First-principles data

[DFT (LDA)] ordered W0.25Mo0.75Te2 (space group #44), +2.4% [010] uniaxial strain (remark: doubtful): hole mass (harmonic mean over directions) = 0.718 m_e
[MS2] TiMoN (space group I41md): density of states within about 0.2 eV of the Fermi level = 0.845 states/eV per atom
[rev-vdW-DF2] NbCl2I2 (space group #71): volume = 30 Å³/atom
[DFT-PBEsol] GeSi2O6 (space group #5), +2% [001] uniaxial strain: energy relative to the unstrained cell = 1.371 meV/atom, uniaxial stress, positive in tension = 1.756 GPa